Calculated properties

Crystal  Space group  Case  Method  Result
Hf2MoWO10  Pm  +1% biaxial strain in the (001) plane, other dimensions held  MACE-MPA-0 (machine-learned potential)  strain energy per atom 3.059 meV/atom; mean in-plane stress σ_∥ (positive = tensile) 3.533 GPa
LiB₃S₅  P1, triclinic  -  HSE  calculated bandgap energy 3.37 eV
PbMgAsO₄F  C2/c, monoclinic  -  SevenNet-0 (machine-learned potential)  mean atomic volume 14.0 Å³ per atom
In₅BP₆  C2/m, monoclinic  at 10 GPa  GGA-PBEsol  calculated bandgap energy 0.00 eV
CaHfPb2O6  P4mm  -  r²SCAN  mean atomic volume 14.6 Å³ per atom
Cs₂NbVS₄  P6̄m2, hexagonal  -  r²SCAN  softest optical mode frequency at q = 0 (negative if unstable) 45.27 1/cm
ZrTiSi  I4/mmm, tetragonal  -  PBEsol+DMFT  largest lasting magnetic moment of any d shell in the paramagnetic regime 0.305 μ_B; instantaneous d-shell moment (maximum over sites) 1.659 μ_B; m*/m_band 1.224
Ba3Ga2Ge2  Immm  +1.2% biaxial strain in the (001) plane  LDA  mean density of states in a window of roughly ±0.2 eV centred on E_F 0.352 states/eV per atom